formula & system & method & remark & Hf 4f7/2 core-level binding energy (CLBE, from the surface's pre-adsorption vacuum level, aligned to one measured peak) [eV] \\
\hline
bare monoclinic HfO2(001) & surface Hf atom (bonded to 6 O; 0.9 Å below the adsorbate-free surface's top heavy atom) beside reacted SiMe3Cl (split into C3H9Si (on O) and Cl (on Hf)), coverage 0.95 per nm² & PBEsol ΔSCF on r²SCAN+rVV10 geometries & its lab check passed, but had no case like this; the surface is metastable, as it has a lower form; its calibration, in a metal, may not carry over; other products may be lower; less sure for a transition metal in a compound & 21.77 \\